formula & symmetry & case & method & remark & result \\
\hline
rhombohedral yttrium oxide fluoride & R$\bar{3}$m, No. 166 & Zn on the Y site (Zn$_{\mathrm{Y}}$) & HSE & the host's gap may be too narrow; not checked against measurements & transition level above valence band (+1/-1) 1.55 eV; transition level below conduction band (+1/-1) 5.08 eV \\
4H-carborundum & - & Cl on the C site next to O at an interstitial site (Cl$_{\mathrm{C}}$–O$_{\mathrm{i}}$), 4H polytype, charge 0, spin 1/2, on the quasi-cubic site of C, about Cs symmetry, nucleus: Si with 4 C at 1.87 to 1.90 Å and 1 Si at 2.59 Å, 2.59 Å from the atom with the most spin, mean of 2 alike & PBEsol on HSE06 geometries & rough, as it's sensitive to the k-mesh; the isotropic part lacks core polarization & isotropic ²⁹Si hyperfine coupling a -25.4 MHz; axial ²⁹Si hyperfine coupling b (A∥ = a + 2b) -1.71 MHz \\
amorphous In-Ga-Zn-O (In:Ga:Zn = 1:2:1) & - & O atom (bonded to 1 In, 1 Ga and 2 Zn at 1.82 to 2.30 Å), defect-free, melt-quenched sample 2 & HSE06 on r²SCAN geometries & such values missed their lab check; a learned potential made the glass & quadrupole coupling C_Q of ¹⁷O -3.67 MHz \\
Hf$_{0.5}$Zr$_{0.5}$O$_2$:(Al,F) in the polar Pca2₁ phase, 12.5% cation-site Al and 6.25% anion-site F & - & no applied stress, one SQS realization with cell contents Hf$_{14}$Zr$_{14}$Al$_4$O$_{60}$F$_4$ & GGA-PBEsol & a more distorted form of the stress-free polar phase is lower & mean static permittivity (at fixed strain) 25.5; static permittivity along the long axis a (at fixed strain) 20.4; static permittivity along b (at fixed strain) 25.6; static permittivity along the polar axis c (at fixed strain) 30.6 \\